Simulation summary

Bi₂Nb₃Te₅ [#217]; HSE; calculated bandgap 0.93 eV
Cu2GaSe2I [Cmc21]; r2SCAN+rVV10; E_form -0.41 eV atom⁻¹
Rb₃Pd₄F₁₂ [#123]; GGA-PBEsol; calculated bandgap 0.00 eV
Ta₃Mn₈Al₅ [#221]; r²SCAN; magnetization M 1.33 Bohr magnetons per atom